Calculated properties

AlYSi2O7 [C2] / r2SCAN / mean electron mass: 0.50 m_e
Sc2InGaO6 [R32], R32 order with 100% unlike pairs / PBE / mean electron mass: 0.38 m_e